First-principles data

gaseous RuClBr2, name: dibromochlororuthenium / CCSD(T)//ωB97X-D3(BJ) (remark: not checked against measurements) / vertical IE: 9.29 eV / electron affinity at the fixed neutral geometry: 3.12 eV / EA_adiab: 3.83 eV / vertical detachment energy of the anion: 4.16 eV
gaseous Mo(OAc)3, name: tris(acetato)molybdenum / B2GP-PLYP-D3(BJ)//ωB97X-D3(BJ) (remark: not checked against measurements) / vertical IE: 8.03 eV / IP_ad: 7.17 eV / EA_adiab: 0.74 eV / vertical detachment energy of the anion: 2.97 eV
gaseous BF3(PMe3), name: trifluoro(trimethylphosphine)boron / ωB97M-V//ωB97X-D3(BJ) (remark: not checked against measurements) / vertical IE: 10.19 eV / adiabatic ionisation potential (AIP) for forming the cation as weakly bound fragments: 8.31 eV
gaseous AlH, name: aluminium monohydride / ωB97M-V//ωB97X-D3(BJ) / vertical IE: 8.20 eV / IP_ad: 8.20 eV
gaseous V(SH)4, name: tetrakis(sulfanyl)vanadium / PBE0-D3(BJ)//ωB97X-D3(BJ) (remark: not checked against measurements) / vertical IE: 8.56 eV / IP_ad: 8.26 eV / electron affinity at the fixed neutral geometry: 2.43 eV / EA_adiab: 2.93 eV / vertical detachment energy of the anion: 3.32 eV
gaseous InHFCl, name: chlorofluorohydridoindium / B2GP-PLYP-D3(BJ)//ωB97X-D3(BJ) (remark: not checked against measurements) / vertical IE: 11.66 eV / IP_ad: 10.92 eV / electron affinity at the fixed neutral geometry: 0.29 eV / EA_adiab: 1.60 eV / vertical detachment energy of the anion: 2.67 eV
gaseous AsCl, name: arsenic monochloride / r2SCAN-D4//ωB97X-D3(BJ) (remark: not checked against measurements) / vertical IE: 9.14 eV / IP_ad: 9.05 eV / electron affinity at the fixed neutral geometry: 1.10 eV / EA_adiab: 1.23 eV / vertical detachment energy of the anion: 1.34 eV
gaseous WF6, name: tungsten hexafluoride / CCSD(T)//ωB97X-D3(BJ) (remark: not checked against measurements; a large triples correction) / vertical IE: 15.56 eV
gaseous TaOF, name: fluorooxotantalum / CCSD(T)//ωB97X-D3(BJ) (remark: not checked against measurements) / vertical IE: 8.24 eV / IP_ad: 8.17 eV / electron affinity at the fixed neutral geometry: 1.46 eV / EA_adiab: 1.69 eV
gaseous ZrH3(SH), name: trihydrido(sulfanyl)zirconium / CCSD(T)//ωB97X-D3(BJ) (remark: not checked against measurements) / vertical IE: 10.45 eV / AIE (cation rearranges): 8.14 eV / electron affinity at the fixed neutral geometry: 0.73 eV / EA_adiab: 1.17 eV / vertical detachment energy of the anion: 1.34 eV
gaseous ReO2(OH), name: hydroxodioxorhenium / CCSD(T)//ωB97X-D3(BJ) (remark: not checked against measurements) / vertical IE: 9.59 eV / IP_ad: 9.47 eV / electron affinity at the fixed neutral geometry: 1.10 eV / EA_adiab: 1.79 eV / vertical detachment energy of the anion: 2.31 eV
gaseous AsH2I, name: iodoarsine / PBE0-D3(BJ)//ωB97X-D3(BJ) / vertical IE: 9.18 eV
gaseous SiH2(nPr), name: dihydrido(propyl)silicon / B2GP-PLYP-D3(BJ)//ωB97X-D3(BJ) (remark: not checked against measurements) / vertical IE: 7.91 eV / IP_ad: 6.91 eV / electron affinity at the fixed neutral geometry: 0.57 eV / vertical detachment energy of the anion: 1.60 eV
gaseous Zr(OEt)2, name: diethoxozirconium / ωB97M-V//ωB97X-D3(BJ) (remark: not checked against measurements; a ground state's spin is unsure; spin-contaminated) / vertical IE: 5.86 eV / IP_ad: 5.67 eV / electron affinity at the fixed neutral geometry: 0.25 eV / EA_adiab: 0.63 eV
gaseous CF3CF2CHF2, name: 1,1,1,2,2,3,3-heptafluoropropane / ωB97M-V//ωB97X-D3(BJ) (remark: probably too low, as the hole spreads too widely) / vertical IE: 12.90 eV
gaseous Mg(thd), name: (2,2,6,6-tetramethyl-3,5-heptanedionato)magnesium / r2SCAN-D4//ωB97X-D3(BJ) (remark: not checked against measurements) / vertical IE: 6.26 eV / IP_ad: 5.93 eV / electron affinity at the fixed neutral geometry: 0.38 eV / EA_adiab: 0.53 eV / vertical detachment energy of the anion: 0.72 eV